Simulation summary

With r2SCAN, we obtain for the WMoC2 (10-10) surface (space group P-6m2) a surface energy of 3.72 J/m².
With r2SCAN, we obtain for the (111) surface of Ag3BeTe4 (space group I-42m) a surface energy of 0.19 J/m².
With r2SCAN, we obtain for the Ca5Sn2As6 (100) surface (space group Pbam) (remark: may be polar) a surface energy of 0.64 J/m².
With r2SCAN, we obtain for the (101) surface of MnCoP (space group Pnma) a surface energy of 1.75 J/m².
With r2SCAN, we obtain for the La5RuTe4 (101) surface (space group C2/m) a surface energy of 0.50 J/m².
With r2SCAN, we obtain for the (015) surface of Sc3Mg4Al (space group Immm) a surface energy of 1.16 J/m².
With r2SCAN+rVV10, we obtain for the D03 Ta3W (111) surface a surface energy of 3.50 J/m².
With r2SCAN+rVV10, we obtain for the Ca4As2Te (100) surface (space group I-42d) a surface energy of 0.81 J/m².
Calculations on the K8LiAg7Bi8Cl40 (210) surface (space group C2) with r2SCAN yield a surface energy of 0.15 J/m².
With r2SCAN, we obtain for the MgNi2Sb (10-16) surface (space group P63/mmc) (without spin polarization) a surface energy of 1.23 J/m².
With r2SCAN, we obtain for the Sc3Fe7B2 (02-21) surface (space group R-3m) a surface energy of 2.34 J/m².
With r2SCAN, we obtain for the (103) surface of Ta2B (space group I4/mcm) a surface energy of 3.30 J/m².
Calculations on the (100) surface of BaAl3Sn (space group I4mm) with r2SCAN yield a surface energy of 0.64 J/m².
Calculations on the Cu5Zn4Te3O18 (111) surface (space group C2/c) with r2SCAN (remark: may be polar) yield a surface energy of 1.00 J/m².
Calculations on the (101) surface of NaTeF5 (space group Pnma) with r2SCAN+rVV10 yield a surface energy of 0.27 J/m².
Calculations on the (110) surface of Cd3Zn12CoSe16 (space group I-43m) with r2SCAN yield a surface energy of 0.40 J/m².
Calculations on the Ag2HgGeSeS3 (110) surface (space group Cm) with r2SCAN+rVV10 yield a surface energy of 0.43 J/m².
Calculations on the WPd7 (112) surface (space group I4/mmm) with PBEsol yield a surface energy of 2.07 J/m².
Calculations on the Sc3SnN2 (20-21) surface (space group P63/mmc) with r2SCAN+rVV10 yield a surface energy of 1.66 J/m².
With r2SCAN, we obtain for the PrMn2Ge2 (001) surface (space group I4/mmm) a surface energy of 1.43 J/m².
With r2SCAN, we obtain for the triclinic Ag2Mo2O7 (010) surface a surface energy of 0.25 J/m².
Calculations on the SrCeN2 (10-14) surface (space group R-3m) with r2SCAN yield a surface energy of 0.69 J/m².
Calculations on the Zn2InPN4 (110) surface (space group Pmn21) with r2SCAN+rVV10 yield a surface energy of 1.67 J/m².
Calculations on the IrZnIn (210) surface (space group Pnma) with r2SCAN yield a surface energy of 1.19 J/m².